First-principles data

Q: What does r²SCAN+SOC give for AgAlZn2 (I-4m2)?
A: The density of states within about 0.2 eV of the Fermi level is 0.292 states/eV per atom and the mean Fermi velocity is 11.98 10⁵ m/s.

Task: estimate the DFT-r2SCAN result for ordered Mg0.5Zn0.5Te (P-4m2) (-2.25% biaxial strain in the (001) plane).
Answer: lattice constant a 4.332 Å, lattice constant c 12.99 Å, density 4.698 g/cm³, mean distance to the nearest neighbour 2.693 Å, shortest distance from Te to its first shell of neighbours 2.648 Å and longest distance from Te to its first shell of neighbours 2.769 Å